Calculated properties

* clean (0001) surface of ruthenium, reaction Ta(NMe2)5 → Ta(NMe2)4* + NMe2* (Ta(NMe2)5 = pentakis(dimethylamido)tantalum) at a full inhibitor layer of aniline (bound by aniline → C6H6N* + ½ H2; 1.9 per nm²), supercell area of 1.57 nm²: r2SCAN+rVV10 d(Ta–N) of the reacting pair at the TS 3.29 Å, d(N–Ru) of the reacting pair at the TS 2.39 Å